First-principles data

[r2SCAN] SnNiAs (Pmn2_1, No. 31): resistivity times mean free path along worst axis = 43.8 ×10⁻¹⁶ Ω m²
[r2SCAN] Al4Mg2Sr3 (C2/m, No. 12): reflectance (450 nm) = 53 %, reflectance (550 nm) = 57 %, reflectance (633 nm) = 55 %, reflectance (650 nm) = 55 %
[r2SCAN] PdNiLaGe2 (I-4m2, No. 119): colour CIELAB (L*) = 72, colour CIELAB (a*) = -3, colour CIELAB (b*) = 1, colour CIELAB (C*) = 3
[HSE06] LaCa3P2N (Immm, No. 71): computed least direct gap = 1.50 eV, computed band gap with spin-orbit coupling = 1.43 eV